Relaxed structures from a DFT study of the reaction Si2H6* → 2 SiH3* on Si-terminated tetragonal MoSi2(112) precovered with 4.0 N(CH3)2 per nm²

They can include metastable forms and reference structures, such as a clean host or a free molecule. Learned potentials proposed many of the starting structures, and made any amorphous part.

A slab (C10H30Mo24N5Si60), relaxed in rev-vdW-DF2 with the first 48 atoms held:
129
Lattice="12.8556 0 0 -3.222 9.6417 0 0 0 30" pbc="T T F"
Si 3.178 3.18 6
Si 9.606 3.18 6
Si -0.039 6.394 6
Si 6.389 6.394 6
Si 3.172 9.608 6
Si 9.6 9.608 6
Si 5.609 2.397 6.673
Si 12.036 2.397 6.673
Si 2.392 5.611 6.673
Si 8.82 5.611 6.673
Si -0.825 8.825 6.673
Si 5.603 8.825 6.673
Mo 1.581 1.583 7.321
Mo 8.009 1.583 7.321
Mo 4.793 4.797 7.321
Mo 11.22 4.797 7.321
Mo 1.576 8.011 7.321
Mo 8.004 8.011 7.321
Si 3.982 0.769 7.968
Si 10.41 0.769 7.968
Si 0.765 3.983 7.968
Si 7.193 3.983 7.968
Si 3.977 7.197 7.968
Si 10.404 7.197 7.968
Si 3.196 3.199 8.641
Si 9.624 3.199 8.641
Si -0.02 6.413 8.641
Si 6.407 6.413 8.641
Si 3.191 9.627 8.641
Si 9.619 9.627 8.641
Mo 5.597 2.385 9.289
Mo 12.024 2.385 9.289
Mo 2.38 5.599 9.289
Mo 8.808 5.599 9.289
Mo -0.836 8.813 9.289
Mo 5.591 8.813 9.289
Si 1.57 1.571 9.937
Si 7.997 1.571 9.937
Si 4.781 4.785 9.937
Si 11.209 4.785 9.937
Si 1.564 7.999 9.937
Si 7.992 7.999 9.937
Si 4 0.787 10.609
Si 10.428 0.787 10.609
Si 0.784 4.001 10.609
Si 7.212 4.001 10.609
Si 3.995 7.215 10.609
Si 10.423 7.215 10.609
Mo 3.193 9.621 11.236
Mo 3.195 3.197 11.254
Mo 9.625 3.195 11.261
Mo -0.014 6.412 11.256
Mo 6.408 6.413 11.253
Mo 9.61 9.629 11.253
Si 5.613 8.834 11.846
Si 5.613 2.404 11.861
Si 12.046 2.401 11.868
Si 2.393 5.613 11.864
Si 8.824 5.623 11.867
Si -0.826 8.842 11.873
Si 7.998 1.577 12.745
Si 1.59 7.999 12.729
Si 8.016 8.001 12.749
Si 1.574 1.558 12.794
Si 4.788 4.785 12.756
Si 11.218 4.793 12.764
Mo 4.03 0.798 13.133
Mo 0.789 4.002 13.144
Mo 7.212 4 13.129
Mo 4.014 7.226 13.135
Mo 10.439 7.225 13.122
Mo 10.448 0.814 13.175
Si 3.19 3.131 13.834
Si 9.587 3.175 13.844
Si -0.011 6.349 13.836
Si 6.419 6.343 13.843
Si 3.174 9.582 13.811
Si 9.617 9.56 13.853
Si 5.67 8.818 14.297
Si -0.705 2.416 14.51
Si 5.761 2.355 14.48
Si 2.606 5.493 14.466
Si 8.994 5.563 14.472
Si -0.543 8.706 14.47
H 8.018 7.634 16.132
H 2.451 1.221 16.228
N 5.88 2.246 16.211
N 2.66 5.619 16.216
N 8.982 5.759 16.215
H 2.113 7.658 16.188
N -0.624 8.76 16.219
N -0.797 2.409 16.25
H 7.068 3.976 16.329
H 4.793 0.447 16.401
H 10.6 0.894 16.352
H 0.603 3.969 16.438
H -0.618 6.672 16.529
H 3.249 3.626 16.592
H 10.125 4.04 16.596
C 2.15 0.355 16.838
C 8.209 6.815 16.842
C 2.65 6.941 16.826
H 1.045 0.377 16.935
C 5.439 1.108 16.995
C 11.235 1.494 17.02
C 6.752 3.13 16.957
H 3.676 7.334 16.993
C -0.94 7.598 17.03
C 0.04 3.268 17.07
C 3.268 4.616 17.072
C 9.624 4.852 17.144
H 7.229 6.447 17.215
H -2.025 7.524 17.228
H 7.658 2.592 17.301
H 4.327 4.859 17.296
H 6.306 0.517 17.354
H 11.857 0.802 17.624
H 10.58 2.046 17.722
H 0.758 2.676 17.67
H 10.388 5.377 17.749
H 8.755 7.239 17.705
H 2.585 0.465 17.848
H -0.575 3.856 17.779
H 2.136 6.899 17.804
H 4.872 1.443 17.885
H 6.238 3.527 17.855
H 8.9 4.405 17.851
H 2.727 4.549 18.034
H -0.415 7.662 18.002
